{"compound": "orthorhombic Ag2TaSbO6", "space_group": "Imma, #74", "method": "r²SCAN", "bulk modulus [GPa]": 146}
{"compound": "Zr3N", "space_group": "Pnma", "method": "r²SCAN", "bulk modulus [GPa]": 139}
{"compound": "tetragonal Y2NiBC2", "space_group": "P4/nmm, #129", "method": "r²SCAN", "bulk modulus [GPa]": 147}
{"compound": "orthorhombic V2P", "space_group": "Pnnm, #58", "system": "without spin polarization", "method": "r²SCAN", "bulk modulus [GPa]": 209}
{"compound": "orthorhombic Ba2OsO3N", "space_group": "Immm, #71", "method": "r²SCAN", "bulk modulus [GPa]": 137}
{"compound": "hexagonal B3O3N", "space_group": "P6_3/mmc, #194", "method": "r²SCAN", "bulk modulus [GPa]": 95}
{"compound": "tetragonal MgFeAs", "space_group": "P4/nmm, #129", "method": "r²SCAN", "bulk modulus [GPa]": 92}
{"compound": "LaFe4Al8", "space_group": "P1", "method": "r²SCAN", "bulk modulus [GPa]": 106}
{"compound": "triclinic Mg6ZnFe17O31N", "space_group": "P1, #1", "method": "r²SCAN", "bulk modulus [GPa]": 184}
{"compound": "Sc3AlC2OF2", "space_group": "P63mc", "method": "r²SCAN", "bulk modulus [GPa]": 113}
{"compound": "YbScAlSi2", "space_group": "P42/mnm", "method": "r²SCAN", "bulk modulus [GPa]": 91}
{"compound": "Nb5Si3", "space_group": "I4/mcm", "method": "r²SCAN", "bulk modulus [GPa]": 205}
{"compound": "orthorhombic MgB4O7", "space_group": "Cmcm, #63", "method": "r²SCAN+rVV10", "bulk modulus [GPa]": 226}
{"compound": "orthorhombic Fe3Co3Ga2", "space_group": "Pmmm, #47", "method": "r²SCAN", "bulk modulus [GPa]": 174}
{"compound": "RuIr11", "space_group": "Cmmm", "method": "r²SCAN", "bulk modulus [GPa]": 377}
{"compound": "tetragonal NbCr4Al8", "space_group": "I4/mmm, #139", "method": "r²SCAN", "bulk modulus [GPa]": 111}
{"compound": "orthorhombic ScIrH3", "space_group": "Cmcm, #63", "method": "r²SCAN", "bulk modulus [GPa]": 130}
{"compound": "trigonal LiZnScN2", "space_group": "P3m1, #156", "method": "r²SCAN", "bulk modulus [GPa]": 164}
{"compound": "orthorhombic Li4PbO4", "space_group": "Cmcm, #63", "method": "r²SCAN", "bulk modulus [GPa]": 73}
{"compound": "monoclinic Fe2MoO6", "space_group": "P2_1/c, #14", "method": "r²SCAN+U", "bulk modulus [GPa]": 116}
{"compound": "Na3Li2Fe3Zr4O15", "space_group": "P-62m", "method": "r²SCAN", "bulk modulus [GPa]": 103}
{"compound": "rhombohedral MoCuAsS", "space_group": "R3m, #160", "method": "r²SCAN+rVV10", "bulk modulus [GPa]": 133}
{"compound": "triclinic W26S53", "space_group": "P1, #1", "method": "r²SCAN+D4", "bulk modulus [GPa]": 48}
{"compound": "V6InGa", "space_group": "Pm-3", "method": "r²SCAN", "bulk modulus [GPa]": 121}